{"formula": "tetragonal B2 Co1 La2 Ni1 Rh4", "sg": "I4/mmm", "xc": "DFT (PBEsol)", "remark": "without LO-TO splitting", "top zone-centre optical mode [cm⁻¹]": 629}
{"formula": "A15 Cr3Pt", "xc": "HSE06 hybrid DFT", "remark": "without LO-TO splitting", "top zone-centre optical mode [cm⁻¹]": 226}
{"formula": "tetragonal Ga1 Hf1 Mn1", "sg": "I4mm", "xc": "DFT (PBEsol)", "remark": "without LO-TO splitting", "top zone-centre optical mode [cm⁻¹]": 240}
{"formula": "tetragonal dinickel boride", "sg": "I4/mcm", "case": "at 3 GPa", "xc": "HSE06 hybrid DFT", "remark": "without LO-TO splitting", "top zone-centre optical mode [cm⁻¹]": 471}